formula & symmetry & system & functional & remark & result \\
\hline
amorphous InGaZnO4 with 6.9 OH per nm² & - & surface O atom (bonded to In, and to Ta of the adsorbate; accepting an H bond from O; 0.1 Å above the adsorbate-free surface's top heavy atom) beside intact adsorbed TaCl5, coverage 0.86 per nm² & HSE06 ΔSCF on r2SCAN+rVV10 geometries & its lab check passed, but had no case like this; one small patch, and a learned potential made the glass; the surface is metastable, as it has a lower form; at best metastable, as a reacted form is lower; a bond of the surface opens & BE(O 1s) relative to E$_{vac}$ of the surface prior to adsorption (single-line experimental calibration) 535.20 eV; XPS chemical shift of O 1s from the substrate component 0.66 eV \\
lone Sc atom on a substrate-free h-BN monolayer with a four-atom hole left by taking out one N and its three nearest neighbours & - & as adsorbed & r2SCAN+rVV10 & - & Bader charge on the Sc atom 2.02 e; Hirshfeld moment on Sc 0.01 μB; total spin moment M$_{tot}$ 3 μB; shortest Sc–N distance d$_{min}$ 2.04 Å; shortest Sc–B distance d$_{min}$ 2.66 Å \\
hydroxylated wurtzite ZnO(0001), with 5.6 bridging OH per nm² & - & reaction O-H* + O-GaEt2* → (O)2GaEt* + C2H6 (later ligand exchange; following O-H* + GaEt3 → O-GaEt2* + C2H6; the grafted Ga is bonded to one O and one OH of the surface), 1.08 nm² cell & RPBE//r2SCAN+rVV10 & r2SCAN+rVV10 missed its lab check on barriers; may be largely strain; the polar slab has an unscreened field & ΔE‡ 1.05 eV; reverse barrier from the adsorbed products 0.86 eV \\
wurtzite AlN with Sc on 8.33% of the cation sites & - & stress-free, one quasi-random Al44Sc4N48 cell, lowest unconstrained path found for polarization reversal in 48 formula units & r2SCAN+rVV10 & - & volume per cation site (TS) 21.71 Å³; axial ratio c/a of the saddle-point configuration 1.602; theoretical band gap (at the transition state) 4.17 eV \\
polar orthorhombic (Pca21) ZrO2 with La on 12.5% of the cation sites, Ge on 6.25% of the cation sites and compensating vacancies on 3.12% of the O sites & - & stress-free, one quasi-random Zr26La4Ge2O62 cell, single domain, axis 1 the long one and 3 along the polarization as counted from fluorite & HSE & not checked against measurements; the polar phase is strongly distorted; a more distorted form of the stress-free polar phase is lower & elastic constant C$_{11}$ 224 GPa; elastic constant C$_{22}$ 333 GPa; elastic constant C$_{33}$ 335 GPa; elastic constant C$_{23}$ 120 GPa; elastic constant C$_{13}$ 81 GPa; elastic constant C$_{12}$ 102 GPa \\
clean Ir(111) & - & ordered monolayer of the phosphonic acid C12H27O3P (R-PO(OH)2 → RPO3H* + ½ H2, R = dodecyl), molecules packed at 5.24 per nm², 1 to a cell & optB88-vdW on rev-vdW-DF2 geometries & not checked against measurements; a thicker slab probably binds a little more strongly & SAM formation energy per molecule vs the unfunctionalized surface and gas-phase precursor (negative if exothermic) -2.59 eV \\
La3Ru8B6 & Fmmm & r2SCAN structure, axes a < b < c & r2SCAN with spin–orbit coupling & - & product of bulk resistivity and electron mean free path for current along a, with constant mean free path 11.7 ×10⁻¹⁶ Ω m²; ρ₀λ product along b (constant mean free path approximation) 20.6 ×10⁻¹⁶ Ω m²; c-axis ρ₀λ figure of merit in the constant-mean-free-path approximation 20.7 ×10⁻¹⁶ Ω m²; resistivity-mean free path product ρλ in the constant-λ approximation (from the orientationally averaged conductivity) 16.4 ×10⁻¹⁶ Ω m² \\
amorphous Si3N4 with 4.3 NH2 and 4.3 NH per nm² & - & reaction NH2* + aniline → NHPh* + NH3 (surface group's replacement), 1.16 nm² cell & RPBE//r2SCAN+rVV10 & not checked against measurements; a lower path may exist; its edge-sharing tetrahedra may be unusually reactive; one patch of a glass that a learned potential made & reaction barrier with respect to the adsorbed initial state 1.89 eV; energy of the transition state with respect to the infinitely separated reactants 1.99 eV; reverse barrier from the adsorbed products 1.94 eV; overall barrier E$_{b}$ (biggest climb from any state to a downstream state, up to and including desorption) 1.99 eV \\
cyclo[CCHCHCHCHCH] adsorbed on Ni(111) & - & - & rev-vdW-DF2 & this method missed its lab check & formation energy (reference species: CH$_{4}$(g), H$_{2}$(g)) 5.86 eV \\
clean Si(001)-2×1, with one P atom just under the site & - & reaction SiH4(g) → SiH3* + H* (dissociative adsorption) at the two atoms of one dimer (bare Si and bare Si), 2.36 nm² cell & r2SCAN+rVV10 & this method missed its lab check on barriers & energy barrier measured from the adsorbed state 0.24 eV; TS energy vs. separated reactants -0.13 eV; reverse barrier 2.21 eV; overall activation energy, largest rise from any state to a later one 0.24 eV \\
ruthenium aluminide & Pm-3m & free-standing 0.63 nm thick (110) film, slab of 3 atomic layers, ordered Cl adlayer (7.9 atoms/nm²) on the top surface & RPBE on rescaled r2SCAN geometries & not checked against measurements; the adsorbed atoms are so close that they probably repel and overlap & energy of adsorption per chlorine atom from 1/2 Cl$_{2}$, negative when bound, neglecting zero-point vibrations -1.55 eV \\
amorphous mixed oxide of indium, gallium and zinc in the atomic proportions 3:1:2 & - & O atom (bonded to 2 In and 1 Ga at 1.85 to 2.07 Å), defect-free, melt-quenched sample 1 & LAK on r2SCAN geometries & such values missed their lab check; a learned potential made the glass & nuclear quadrupole coupling constant C_Q of ¹⁷O 2.87 MHz \\